| Formula | System | Method | Remark | Principal ²⁷Al hyperfine value (smallest in size) [MHz] | Principal ²⁷Al hyperfine value (middle in size) [MHz] | Principal ²⁷Al hyperfine value (largest in size) [MHz] |
|---|---|---|---|---|---|---|
| α-Al2O3 | complex formed by a Zn dopant on an Al site and a Hf dopant on an Al site, charge -1, spin 1/2, about C1 symmetry, nucleus: Al with 6 O at 1.78 to 2.01 Å, 3.63 Å from the atom with the most spin | HSE06 | the isotropic part lacks core polarization | 32.1 | 32.1 | 36.1 |
| 2H-AlN | complex formed by an Al monovacancy and a Ge dopant on an Al site, charge +1, spin 3/2, about Cs symmetry, nucleus: Al with 4 N at 1.87 to 1.89 Å, 1.88 Å from the atom with the most spin, mean of 2 alike | HSE06 | the isotropic part lacks core polarization | -8.66 | -9.68 | -9.90 |